With r2SCAN+rVV10 on rev-vdW-DF2 geometries, we obtain for an ordered monolayer of the aminosilane C16H21NSi (O-H* + R-SiMe2(NMe2) → O-SiMe2R* + HNMe2, R = biphenyl-4-yl) on hexagonal 4H-SiC(0001) with one OH per top-layer Si (remark: this kind of calculation missed its lab check; on the hexagonally stacked one of this polytype's two terraces; at one density or more, the reference surface relaxed to a lower form) a most stable coverage by energy per molecule (among 2.04, 2.44 and 3.05) of 2.04 molecules/nm².
With r2SCAN+rVV10 on rev-vdW-DF2 geometries, we obtain for an ordered monolayer of the carboxylic acid C12H24O2 (R-COOH → RCOO* + H*, R = undecyl, H* on a surface anion) on uncoated wurtzite-phase ZnO (10-10) (remark: this kind of calculation missed its lab check) a most stable coverage by energy per molecule (among 2.98, 3.98 and 4.47) of 2.98 molecules/nm².